ordered VGe0.5Si1.5 [P4mm, No. 99]; DFT-r2SCAN; atomic volume 13.0 Å3/atom
TiVO4 [C2/m, No. 12]; r2SCAN+U; computed band gap 1.24 eV
ordered Cd0.75Zn0.25Se [P-43m, No. 215], temperature: 300; Boltzmann equation in r2SCAN+rVV10; Tr(κ_L)/3 at 300 K from DFT (r2SCAN) and the Boltzmann transport equation 4.86 W m⁻¹ K⁻¹; worst-direction phonon thermal conductivity k_ph at 300 K (Boltzmann transport, r2SCAN) 4.86 W m⁻¹ K⁻¹; lattice thermal conductivity anisotropy ratio κ_max/κ_min at 300 K (BTE, r2SCAN) 1.00; r2SCAN+vdW average phonon linewidth-to-frequency ratio at 300 K 2.6 %; off-diagonal share of the lattice thermal conductivity at 300 K from r2SCAN Boltzmann transport 2.80 %
ordered GaSb0.5As0.5 [Pmn21, No. 31], start: r²SCAN, carriers: holes; G₀W₀@r2SCAN, with spin-orbit coupling where it matters, at 300 K; DOS mass of holes m_dh from G0W0 quasiparticle bands 0.24 m_0
AgAlGeTe4 [I-4, No. 82], temperature: 600, bands: hse06, carriers: holes, doping: 19; perturbation theory (r2SCAN); ε_inf specified in the AMSET settings 10.2
GaGe2SbTe6 [R3]; r2SCAN+rVV10; computed band gap 0.48 eV
AgPbZrNbO6 [R3, No. 146]; DFT-r2SCAN; r2SCAN electronic dielectric constant 5.77
NaMoO2 [P-1, No. 2], temperature: 300; DFT-r2SCAN; κ_ph ∥ c (300 K, BTE, r2SCAN) 6.88 W m⁻¹ K⁻¹
InW2O6 [Fm-3m]; r2SCAN+rVV10, from the optical spectrum; ω_p,intra 4.92 eV
Y2AsBr2 [R-3m, No. 166]; DFT (LDA); E_form -1.79 eV atom⁻¹
ZnGe5As2 [P-4m2]; DFT-HSE06; E_form -0.10 eV atom⁻¹
gadolinium(III) oxide [Pnma, No. 62]; r2SCAN, with HSE06's ε∞; top of the phonon spectrum at Γ with the LO–TO correction applied 589 cm^-1